Calculated properties

Within r²SCAN, CaFeIrP2 (I-4m2) is found to have a closest Fe–P contact distance of 2.32 Å, a closest Ir–P contact distance of 2.32 Å and a closest Ca–P contact distance of 3.11 Å. SrCaSi2 (Amm2) was studied in r²SCAN, where its NN Si–Si separation equals 2.46 Å, its closest Ca–Si contact distance equals 3.15 Å and its closest Sr–Si contact distance equals 3.19 Å. Within r²SCAN, LiZn2ReN4 (Pmn2_1) is found to have a closest Re–N contact distance of 1.81 Å, a closest Zn–N contact distance of 2.02 Å and a closest Li–N contact distance of 2.10 Å. Within r²SCAN, Ca2CuWO6 (P2_1/c) is found to have a closest W–O contact distance of 1.91 Å, a closest Cu–O contact distance of 1.93 Å and a closest Ca–O contact distance of 2.32 Å. YRh2Ir (R-3m) was studied in r²SCAN, where its NN Rh–Rh separation equals 2.60 Å, its closest Rh–Ir contact distance equals 2.61 Å, its closest Y–Rh contact distance equals 3.01 Å and its closest Y–Ir contact distance equals 3.02 Å. V3W6Cr2 (C2/m) was studied in r²SCAN, where its NN Cr–Cr separation equals 2.52 Å, its closest V–W contact distance equals 2.62 Å and its NN W–W separation equals 2.67 Å. Within r²SCAN+U, RaFe2(PO4)2 (P-1) is found to have a closest P–O contact distance of 1.52 Å, a closest Fe–O contact distance of 2.11 Å and a closest Ra–O contact distance of 2.92 Å. NaSr2AlP3 (C2/m) was studied in r²SCAN, where its NN P–P separation equals 2.27 Å, its closest Al–P contact distance equals 2.35 Å, its closest Na–P contact distance equals 2.73 Å and its closest Sr–P contact distance equals 3.03 Å. NaPt3B (P6/mmm) was studied in r²SCAN, where its closest Pt–B contact distance equals 2.15 Å and its NN Na–Na separation equals 2.76 Å. Ag2Au4In (I4/mmm) was studied in r²SCAN, where its NN Ag–Ag separation equals 2.82 Å, its closest Ag–Au contact distance equals 2.85 Å and its closest Au–In contact distance equals 2.86 Å. Mg2Pd3Hg (Cmmm) was studied in r²SCAN, where its closest Mg–Pd contact distance equals 2.76 Å and its closest Pd–Hg contact distance equals 2.78 Å. SrCaPt2Ga2 (P-3m1) was studied in r²SCAN, where its closest Pt–Ga contact distance equals 2.51 Å, its closest Ca–Pt contact distance equals 3.13 Å and its closest Sr–Ga contact distance equals 3.36 Å.